r2SCAN meta-GGA gives ZrPtGe (F-43m) a formation energy from the elements of -1.12 eV atom⁻¹.